Q: What does DFT (r2SCAN) give for P substituting for Si at the Σ9 (221)[1-10] symmetric tilt grain boundary in fluorite CoSi2 (0.79 solute atoms per nm²)?
A: The closest P-Co approach is 2.16 angstrom, the closest P-Si approach is 2.28 angstrom, the Bader charge of the P solute is -0.67 e and the change in grain boundary normal expansion with respect to the clean boundary is -0.01 angstrom.